First-principles data

Calculations on barium diselenide (space group C2/m, No. 12) with optPBE-vdW (remark: doubtful: the k-mesh, or the interpolation on it, may be too coarse) yield a computed band gap of 0.00 eV.